First-principles data

Q: What does rev-vdW-DF2 give for C$_{2}$H$_{4}$ adsorbed on Mo(110)-(2×1)-O with 0.5 ML O in threefold hollows (not dissociated, surface concentration 0.89E14 cm-2) (remark: a bond of the surface opens)?
A: The shortest bond from adsorbate C to surface Mo is 2.21 Å.